Simulation summary

Task: estimate the HSE06 result for an interstitial Au atom (Au_i) in zinc-blende ZnSe (F-43m, no. 216) (remark: a lower state may be missing; a further charge may be stable; this method missed its lab check).
Answer: maximum stable charge state 1 e and minimum stable charge state 0.00 e

Q: What does HSE06 give for Na incorporated on the Hf sublattice (Na_Hf) in CdI2-type HfS2 (remark: a further charge may be stable)?
A: The maximum stable charge state is 1 e and the minimum stable charge state is -3 e.

Q: What does DD-RSH-CAM give for Hf incorporated on the Ga sublattice (Hf_Ga) in ordered Ga0.25Al0.75P (P-43m, no. 215) (alloy with an ordered atomic arrangement) (remark: a further charge may be stable; this method missed its lab check)?
A: The maximum stable charge state is 1 e and the minimum stable charge state is 0.00 e.

Task: estimate the HSE06 result for C incorporated on the Hf sublattice (C_Hf) in ordered Hf0.5Zr0.5O2 (P21, no. 4) (alloy with an ordered atomic arrangement) (remark: a further charge may be stable; the carriers may be the host's own; a charge may not be stable).
Answer: maximum stable charge state 3 e

Task: estimate the HSE06 result for an interstitial Ta atom (Ta_i) in ordered Mg0.5Zn0.5Se (P-4m2, no. 115) (alloy with an ordered atomic arrangement) (remark: a lower state may be missing; this method missed its lab check).
Answer: maximum stable charge state 3 e and minimum stable charge state 0.00 e

Task: estimate the r²SCAN with HSE06 band edges result for vanadium incorporated on the Ga sublattice in ordered Ga0.125Al0.875N (Cm, no. 8) (alloy with an ordered atomic arrangement) (remark: this method missed its lab check).
Answer: maximum stable charge state 2 e and minimum stable charge state -1 e

Q: What does r²SCAN with HSE06 band edges give for N incorporated on the S sublattice (N_S) in ordered ZnSe0.25S0.75 (P-43m, no. 215) (alloy with an ordered atomic arrangement) (remark: a further charge may be stable; this method missed its lab check)?
A: The maximum stable charge state is 0.00 e and the minimum stable charge state is -1 e.

Q: What does HSE06 give for Mo on In's site in InAl3As4 (P-43m) (an ordered alloy)?
A: The maximum stable charge state is 1 e and the minimum stable charge state is -1 e.

Q: What does DD-RSH-CAM give for Cu incorporated on the Nb sublattice (Cu_Nb) in zeta-Nb2O5 (remark: a further charge may be stable; this method missed its lab check)?
A: The maximum stable charge state is 3 e and the minimum stable charge state is -3 e.

Task: estimate the r²SCAN with HSE06 band edges result for Au incorporated on the Zr sublattice (Au_Zr) in zircon-type ZrSiO4 (remark: a charge may not be stable; the carriers may be the host's own).
Answer: maximum stable charge state 3 e

Task: estimate the DD-RSH-CAM result for interstitial Co in trigonal Te (P3121) (remark: a lower state may be missing; a further charge may be stable; this method missed its lab check).
Answer: maximum stable charge state 1 e and minimum stable charge state 0.00 e

Q: What does r²SCAN with HSE06 band edges give for Nb on Zn's site in MgZnO2 (Pmc21) (an ordered alloy) (remark: a further charge may be stable)?
A: The maximum stable charge state is 3 e and the minimum stable charge state is 0.00 e.

Q: What does DD-RSH-CAM give for an interstitial Li atom (Li_i) in Aurivillius-phase Ta2Bi2SrO9 (Cmc21, no. 36) (remark: a lower state may be missing; this method missed its lab check)?
A: The maximum stable charge state is 1 e and the minimum stable charge state is 0.00 e.

Q: What does r²SCAN+rVV10 with HSE06 band edges give for Re incorporated on the In sublattice (Re_In) in ordered In0.75Al0.25As (P-43m, no. 215) (alloy with an ordered atomic arrangement) (remark: a charge may not be stable)?
A: The maximum stable charge state is 2 e.

Task: estimate the dielectric-dependent range-separated hybrid r²SCAN result for hydrogen ad-atom on a free-standing TiS3 sheet one layer thick.
Answer: highest stable charge state 1 e and lowest stable charge state -1 e

Task: estimate the DD-RSH-CAM result for As incorporated on the Ge sublattice (As_Ge) in ordered GeSe0.25S0.75 (P-1, no. 2) (ordered alloy, 2i site coordinated by 2 S and 1 Se, mean distance 2.47 Å) (remark: this method missed its lab check).
Answer: maximum stable charge state 1 e and minimum stable charge state -1 e